TiAg$_3$Se$_4$ (P-43m, cubic) was studied in DFT (PBEsol), where its density of states within about 0.2 eV of the Fermi level equals 0.751 states/eV per atom, its shear modulus (Hill average) equals 6.91 GPa, its Young's modulus (Hill average) equals 18.95 GPa, its elastic constant C11 equals 45.29 GPa, its elastic constant C12 equals 14.12 GPa and its elastic constant C44 equals 3.72 GPa.
BaAl$_4$ (I4/mmm, tetragonal) was studied in WC, where its density of states within about 0.2 eV of the Fermi level equals 0.278 states/eV per atom.
Within hybrid DFT (HSE06), AuInSb$_2$ (P4/mmm, tetragonal) is found to have a density of states within about 0.2 eV of the Fermi level of 0.395 states/eV per atom.
BaPt2Zn2 (I4/mmm) was studied in HSE12, where its density of states within about 0.2 eV of the Fermi level equals 0.228 states/eV per atom.
Within PBEsol+SOC, Co$_3$Ge (Pm-3m, cubic) is found to have a density of states within about 0.2 eV of the Fermi level of 1.667 states/eV per atom, a largest spin moment on one atom of 1.068 μB and a largest orbital moment on one atom, in size of 0.081 μB.
inverse Heusler Mn$_2$RuSn (F-43m, cubic) (biaxial ε$_∥$ = -0.5%, (111) plane) was studied in DFT (r2SCAN), where its density of states within about 0.2 eV of the Fermi level equals 0.305 states/eV per atom, its mean Fermi velocity equals 5.061 10⁵ m/s, its spin polarisation near the Fermi level equals 74.04 %, its largest spin moment on one atom equals 3.995 μB, its energy relative to the unstrained cell equals 0.784 meV/atom and its mean in-plane stress, positive in tension equals -1.653 GPa.
Within optB88-vdW, Nb2Ta2CN3 (P3m1) is found to have a density of states within about 0.2 eV of the Fermi level of 0.536 states/eV per atom.
Within r²SCAN-L, Zr$_3$NbC$_2$N$_2$ (P-6m2, hexagonal) is found to have a density of states within about 0.2 eV of the Fermi level of 0.376 states/eV per atom.
BaMgCu (P4/nmm) was studied in r²SCAN+rVV10, where its density of states within about 0.2 eV of the Fermi level equals 0.704 states/eV per atom.
YScTi (I4mm, tetragonal) was studied in DFT (r2SCAN), where its density of states within about 0.2 eV of the Fermi level equals 1.633 states/eV per atom, its mean Fermi velocity equals 2.116 10⁵ m/s, its Drude plasma energy (mean over directions) equals 3.173 eV, its Drude plasma energy (in the basal plane) equals 3.562 eV, its Drude plasma energy (along c) equals 2.199 eV and its resistivity times mean free path, ρλ (mean over directions) equals 12.49 10⁻¹⁶ Ω m².
NbPd$_2$Al (P4/mmm, tetragonal) (under 2 GPa pressure) was studied in DFT (LDA), where its density of states within about 0.2 eV of the Fermi level equals 0.589 states/eV per atom and its mean Fermi velocity equals 4.730 10⁵ m/s.
Within DFT (r2SCAN), ZrPdAgSn (F-43m, cubic) is found to have a density of states within about 0.2 eV of the Fermi level of 0.355 states/eV per atom and a mean Fermi velocity of 6.565 10⁵ m/s.
TiV2Ru (F-43m) (at 9 GPa) was studied in LAK, where its density of states within about 0.2 eV of the Fermi level equals 1.169 states/eV per atom and its mean Fermi velocity equals 3.614 10⁵ m/s.
silver aluminum telluride (AgAlTe$_2$) (R-3m, rhombohedral) (using the InAlTe$_2$ cell parameters) was studied in LDA (VWN), where its density of states within about 0.2 eV of the Fermi level equals 0.469 states/eV per atom and its mean Fermi velocity equals 4.439 10⁵ m/s.
La$_3$Bi$_2$Te (Immm, orthorhombic) was studied in r²SCAN+SOC, where its density of states within about 0.2 eV of the Fermi level equals 0.380 states/eV per atom.
Within DFT (PBEsol), La$_2$Pt$_4$ZnAg$_3$ (C222, orthorhombic) ((100) in-plane biaxial strain of +2%, no out-of-plane cell relaxation) is found to have a density of states within about 0.2 eV of the Fermi level of 0.368 states/eV per atom, an energy relative to the unstrained cell of 13.04 meV/atom and a mean in-plane stress, positive in tension of 4.975 GPa.
Within rVV10, Lu$_2$PbI$_2$ (R-3m, rhombohedral) is found to have a density of states within about 0.2 eV of the Fermi level of 0.142 states/eV per atom, a shear modulus (Hill average) of 14.41 GPa, a Young's modulus (Hill average) of 36.59 GPa, an elastic constant C11 of 56.65 GPa, an elastic constant C12 of 18.23 GPa and an elastic constant C13 of 14.51 GPa.
antiperovskite Sc$_3$AlN was studied in hybrid DFT (HSE06), where its density of states within about 0.2 eV of the Fermi level equals 0.374 states/eV per atom.
PtTe (R-3m, rhombohedral) (ε_[1-100] = +2.4%, uniaxial) was studied in DFT (LDA), where its density of states within about 0.2 eV of the Fermi level equals 0.474 states/eV per atom and its mean Fermi velocity equals 7.838 10⁵ m/s.
Within rVV10, PtSnTe$_3$S (P3m1, trigonal) is found to have a density of states within about 0.2 eV of the Fermi level of 0.519 states/eV per atom.
Ti$_2$MoRu (P4/mmm, tetragonal) was studied in HSE03+SOC, where its density of states within about 0.2 eV of the Fermi level equals 0.705 states/eV per atom and its mean Fermi velocity equals 5.159 10⁵ m/s.
Zr4TiGa (P4/mmm) was studied in rMS-RPBEl, where its density of states within about 0.2 eV of the Fermi level equals 1.117 states/eV per atom.
Within DFT (r2SCAN), La$_2$NiSi$_3$ (Pmm2, orthorhombic) is found to have a density of states within about 0.2 eV of the Fermi level of 0.429 states/eV per atom, a Drude plasma energy (mean over directions) of 2.265 eV and a resistivity times mean free path, ρλ (mean over directions) of 36.35 10⁻¹⁶ Ω m².
Within r²SCAN+rVV10, ZrTe2 (R-3m) (-1.2% uniaxial strain along [11-20]) is found to have a density of states within about 0.2 eV of the Fermi level of 0.229 states/eV per atom and a mean Fermi velocity of 4.541 10⁵ m/s.